Simulation summary

Compound & Symmetry & Case & Functional & d$_{min}$(O–Bi), q = 0 [Å] & O displacement from the ideal lattice site, charge state 0 [Å] \\
\hline
rhombohedral Bi$_3$SbTe$_6$ & R$\bar{3}$m & oxygen-for-tellurium substitution, ordered alloy, 6c site with 3 Bi nearest neighbors at an average distance of 3.07 Å & HSE06 & 2.30 & 1.25 \\